DFT results

According to r²SCAN, SrPt3Ag2 (space group P6/mmm) has a mass per unit volume of 12.60 g/cm^3, an energy relative to competing phases of 54 meV per atom, a cohesive energy per atom of 4.56 eV atom⁻¹ and a N(EF) of 0.31 per eV per atom.

According to r2SCAN+rVV10, orthorhombic PbHfS3 (space group #62) has a mass per unit volume of 6.81 g/cm^3, an energy relative to competing phases of -17 meV per atom and a cohesive energy per atom of 5.17 eV atom⁻¹. As measured, it has a density of 6.84 g/cm³ (orthorhombic, X-ray density).

At the GGA-PBEsol level, rhombohedral Ti2AsTe2 (space group #166) shows a mass per unit volume of 6.45 g/cm^3, an energy relative to competing phases of -9 meV per atom and a N(EF) of 0.48 per eV per atom.

At the r2SCANh level, Ag16MgBe7Ge8S32 (space group I-4) shows a mass per unit volume of 4.43 g/cm^3 and an energy relative to competing phases of 4 meV per atom.

At the r2SCAN+rVV10 level, monoclinic BaPd2S4 (space group #11) shows a mass per unit volume of 5.16 g/cm^3, an energy relative to competing phases of -19 meV per atom and a cohesive energy per atom of 4.34 eV atom⁻¹.

According to r2SCAN+rVV10, tetragonal Ag2MgSiS4 (space group #121) has a mass per unit volume of 3.85 g/cm^3, an energy relative to competing phases of 42 meV per atom and a cohesive energy per atom of 3.91 eV atom⁻¹.

According to r²SCAN, LaSc15In32O72 (space group P3) has a mass per unit volume of 6.24 g/cm^3, an energy relative to competing phases of 50 meV per atom and a cohesive energy per atom of 5.35 eV atom⁻¹.

According to optB86b-vdW, hexagonal Y2O2S (space group #164) has a mass per unit volume of 4.93 g/cm^3 and an energy relative to competing phases of -102 meV per atom. As measured, it has a density of 4.89 g/cm³ (hexagonal).

At the r²SCAN level, tetragonal PrPaO4 (space group #141) shows a mass per unit volume of 8.71 g/cm^3 and an energy relative to competing phases of 30 meV per atom.

According to r2SCAN+rVV10, hexagonal Sr7Au3 (space group #186) has a mass per unit volume of 5.31 g/cm^3, an energy relative to competing phases of 1 meV per atom, a cohesive energy per atom of 3.01 eV atom⁻¹ and a N(EF) of 0.70 per eV per atom.

According to r2SCAN+U, orthorhombic TiSnO4 (space group #65) has a mass per unit volume of 5.66 g/cm^3 and an energy relative to competing phases of 20 meV per atom.

According to r2SCAN+rVV10, rhombohedral Hg3In2Se6 (space group #146) has a mass per unit volume of 6.82 g/cm^3, an energy relative to competing phases of 22 meV per atom and a cohesive energy per atom of 2.58 eV atom⁻¹.

According to r²SCAN, tetragonal Th4SbTe3 (space group #123) has a mass per unit volume of 10.31 g/cm^3, an energy relative to competing phases of 24 meV per atom, a cohesive energy per atom of 5.32 eV atom⁻¹ and a N(EF) of 0.53 per eV per atom.

At the r2SCAN+rVV10 level, hexagonal KPbP (space group #186) shows a mass per unit volume of 5.01 g/cm^3, an energy relative to competing phases of 6 meV per atom and a cohesive energy per atom of 2.92 eV atom⁻¹.

According to r²SCAN, tetragonal TiNiRh2 (space group #123) has a mass per unit volume of 9.87 g/cm^3, an energy relative to competing phases of 3 meV per atom, a cohesive energy per atom of 5.67 eV atom⁻¹ and a N(EF) of 0.79 per eV per atom.

According to GGA-PBEsol, La3Hg (space group P63/mmc) has a mass per unit volume of 8.63 g/cm^3, an energy relative to competing phases of 47 meV per atom and a N(EF) of 1.29 per eV per atom.